1. amorphous In-Ga-Zn oxide (In:Ga:Zn = 5:1:3), O atom (of a hydroxyl; neighbours In at 2.18 Å (which has 6 O), In at 2.19 Å (6 O), In at 2.27 Å (5 O); H at 0.984 Å; 0.98 Å from the defect) at interstitial H (charge +1; as a hydroxyl; nearest metals In at 2.3 Å, In at 2.5 Å, In at 2.6 Å, Ga at 2.6 Å and In at 3.2 Å), 1 eV broadening, energy scale calibrated to ZnO's measured peak: LAK with a full core hole on r2SCAN geometries (remark: such values missed their lab check; a learned potential made the glass) oxygen K-edge XAS onset (0.25 Mb cross-section threshold) 533.89 eV, center of mass of the O K-edge XAS spectrum between 528 and 548 eV 539.28 eV, O K-edge XAS peak position (1st of 2 peaks) 536.1 eV, O K-edge absorption peak energy (2nd of 2 peaks) 540.1 eV
2. low-density amorphous InGaZnO₄ (5.24 g/cm³), O atom (neighbours Ga at 1.83 Å (which has 4 O), Zn at 1.91 Å (3 O), In at 2.14 Å (6 O)), defect-free, quenched sample 3, 1 eV broadening, energy scale calibrated to ZnO's measured peak: r2SCAN with a full core hole (remark: such values missed their lab check; a learned potential made the glass) oxygen K-edge XAS onset (0.25 Mb cross-section threshold) 532.26 eV, center of mass of the O K-edge XAS spectrum between 528 and 548 eV 538.43 eV, O K-edge XAS peak position (1st of 2 peaks) 533.8 eV, O K-edge absorption peak energy (2nd of 2 peaks) 538.5 eV
3. amorphous multicomponent oxide with In, Ga and Zn cations in a mole ratio of 5:1:6, O atom (neighbours Zn at 1.97 Å (which has 5 O), In at 2.04 Å (6 O), In at 2.15 Å (5 O), Zn at 2.41 Å (5 O)), defect-free, quenched sample 4, 1 eV broadening, energy scale calibrated to ZnO's measured peak: r2SCAN with half a core hole (remark: such values missed their lab check; a learned potential made the glass) oxygen K-edge XAS onset (0.25 Mb cross-section threshold) 531.00 eV, center of mass of the O K-edge XAS spectrum between 528 and 548 eV 538.48 eV, O K-edge XAS peak position (1st of 4 peaks) 533.8 eV, O K-edge absorption peak energy (2nd of 4 peaks) 535.0 eV, hν at O K-edge XAS peak 3 of 4 541.0 eV, location of the 4th of 4 maxima in the O K-edge absorption cross-section 543.8 eV
4. amorphous In-Ga-Zn oxide (In:Ga:Zn = 1:1:4), O atom (neighbours Ga at 1.91 Å (which has 4 O), Zn at 1.93 Å (4 O), Zn at 1.95 Å (4 O), Zn at 2.00 Å (3 O)), defect-free, quenched sample 1, 1 eV broadening, energy scale calibrated to ZnO's measured peak: r2SCAN with half a core hole (remark: such values missed their lab check; a learned potential made the glass) oxygen K-edge XAS onset (0.25 Mb cross-section threshold) 532.84 eV, center of mass of the O K-edge XAS spectrum between 528 and 548 eV 539.15 eV, O K-edge XAS peak position (1st of 4 peaks) 534.9 eV, O K-edge absorption peak energy (2nd of 4 peaks) 536.6 eV, hν at O K-edge XAS peak 3 of 4 538.5 eV, location of the 4th of 4 maxima in the O K-edge absorption cross-section 545.0 eV
5. amorphous multicomponent oxide with In, Ga and Zn cations in a mole ratio of 10:1:1, O atom (neighbours In at 2.04 Å (which has 5 O), In at 2.14 Å (6 O), In at 2.17 Å (6 O)), defect-free, quenched sample 3, rearranged to a lower form, 1 eV broadening, energy scale calibrated to ZnO's measured peak: LAK with a full core hole on r2SCAN geometries (remark: such values missed their lab check; a learned potential made the glass) oxygen K-edge XAS onset (0.25 Mb cross-section threshold) 531.44 eV, center of mass of the O K-edge XAS spectrum between 528 and 548 eV 538.27 eV, O K-edge XAS peak position (1st of 3 peaks) 533.4 eV, O K-edge absorption peak energy (2nd of 3 peaks) 536.1 eV, hν at O K-edge XAS peak 3 of 3 538.4 eV
6. amorphous indium zinc oxide with an atomic In:Zn ratio of 1:3, O atom (neighbours Zn at 1.96 Å (which has 4 O), Zn at 1.98 Å (4 O), In at 2.06 Å (5 O), Zn at 2.34 Å (5 O)), defect-free, quenched sample 4, 1 eV broadening, energy scale calibrated to ZnO's measured peak: r2SCAN with a full core hole (remark: such values missed their lab check; a learned potential made the glass) oxygen K-edge XAS onset (0.25 Mb cross-section threshold) 531.67 eV, center of mass of the O K-edge XAS spectrum between 528 and 548 eV 538.32 eV, O K-edge XAS peak position (1st of 3 peaks) 534.9 eV, O K-edge absorption peak energy (2nd of 3 peaks) 538.9 eV, hν at O K-edge XAS peak 3 of 3 543.4 eV
7. amorphous multicomponent oxide with In, Ga and Zn cations in a mole ratio of 2:2:1, O atom (neighbours Ga at 1.92 Å (which has 5 O), Zn at 2.03 Å (5 O), In at 2.14 Å (6 O), In at 2.28 Å (6 O)), defect-free, quenched sample 1, 1 eV broadening, energy scale calibrated to ZnO's measured peak: r2SCAN with half a core hole (remark: such values missed their lab check; a learned potential made the glass) oxygen K-edge XAS onset (0.25 Mb cross-section threshold) 531.05 eV, center of mass of the O K-edge XAS spectrum between 528 and 548 eV 539.21 eV, O K-edge XAS peak position (1st of 3 peaks) 534.5 eV, O K-edge absorption peak energy (2nd of 3 peaks) 538.8 eV, hν at O K-edge XAS peak 3 of 3 541.7 eV
8. amorphous In-Ga oxide (In:Ga = 3:1), O atom (neighbours In at 1.99 Å (which has 5 O), In at 2.06 Å (5 O), In at 2.17 Å (6 O)), defect-free, quenched sample 4, 1 eV broadening, energy scale calibrated to ZnO's measured peak: r2SCAN with a full core hole (remark: such values missed their lab check; a learned potential made the glass) oxygen K-edge XAS onset (0.25 Mb cross-section threshold) 531.00 eV, center of mass of the O K-edge XAS spectrum between 528 and 548 eV 538.36 eV, O K-edge XAS peak position (1st of 2 peaks) 533.2 eV, O K-edge absorption peak energy (2nd of 2 peaks) 538.7 eV
9. amorphous In-Ga-Zn oxide (In:Ga:Zn = 1:3:2), O atom (of a hydroxyl; neighbours Ga at 2.05 Å (which has 5 O), In at 2.28 Å (5 O), In at 2.34 Å (6 O); H at 0.991 Å; 0.99 Å from the defect) at interstitial H (charge +1; as a hydroxyl; nearest metals Ga at 2.4 Å, Zn at 2.6 Å, In at 2.6 Å, Ga at 2.7 Å and Zn at 2.9 Å), 1 eV broadening, energy scale calibrated to ZnO's measured peak: r2SCAN with half a core hole (remark: such values missed their lab check; a learned potential made the glass) oxygen K-edge XAS onset (0.25 Mb cross-section threshold) 533.31 eV, center of mass of the O K-edge XAS spectrum between 528 and 548 eV 540.02 eV, O K-edge XAS peak position (1st of 4 peaks) 536.3 eV, O K-edge absorption peak energy (2nd of 4 peaks) 539.8 eV, hν at O K-edge XAS peak 3 of 4 541.3 eV, location of the 4th of 4 maxima in the O K-edge absorption cross-section 542.9 eV
10. amorphous In-Zn oxide (In:Zn = 1:1), O atom (neighbours Zn at 1.88 Å (which has 4 O), Zn at 2.02 Å (4 O), In at 2.06 Å (5 O), Zn at 2.25 Å (5 O)), defect-free, quenched sample 4, 1 eV broadening, energy scale calibrated to ZnO's measured peak: r2SCAN with a full core hole (remark: such values missed their lab check; a learned potential made the glass) oxygen K-edge XAS onset (0.25 Mb cross-section threshold) 531.53 eV, center of mass of the O K-edge XAS spectrum between 528 and 548 eV 538.52 eV, O K-edge XAS peak position (1st of 4 peaks) 533.9 eV, O K-edge absorption peak energy (2nd of 4 peaks) 535.3 eV, hν at O K-edge XAS peak 3 of 4 537.4 eV, location of the 4th of 4 maxima in the O K-edge absorption cross-section 546.2 eV
11. amorphous In-Ga-Zn oxide (In:Ga:Zn = 3:1:2), O atom (neighbours Zn at 1.86 Å (which has 3 O), In at 2.17 Å (5 O), In at 2.21 Å (5 O), Zn at 2.35 Å (5 O)), defect-free, quenched sample 3, 1 eV broadening, energy scale calibrated to ZnO's measured peak: LAK with a full core hole on r2SCAN geometries (remark: such values missed their lab check; a learned potential made the glass) oxygen K-edge XAS onset (0.25 Mb cross-section threshold) 531.40 eV, center of mass of the O K-edge XAS spectrum between 528 and 548 eV 538.22 eV, O K-edge XAS peak position (1st of 3 peaks) 533.2 eV, O K-edge absorption peak energy (2nd of 3 peaks) 536.6 eV, hν at O K-edge XAS peak 3 of 3 538.2 eV
12. amorphous multicomponent oxide with In, Ga and Zn cations in a mole ratio of 2:1:1, O atom (neighbours Ga at 1.81 Å (which has 4 O), Zn at 1.93 Å (4 O), Zn at 1.98 Å (4 O)), defect-free, quenched sample 3, 1 eV broadening, energy scale calibrated to ZnO's measured peak: r2SCAN with half a core hole (remark: such values missed their lab check; a learned potential made the glass) oxygen K-edge XAS onset (0.25 Mb cross-section threshold) 532.29 eV, center of mass of the O K-edge XAS spectrum between 528 and 548 eV 538.83 eV, O K-edge XAS peak position (1st of 4 peaks) 536.1 eV, O K-edge absorption peak energy (2nd of 4 peaks) 538.1 eV, hν at O K-edge XAS peak 3 of 4 540.4 eV, location of the 4th of 4 maxima in the O K-edge absorption cross-section 546.8 eV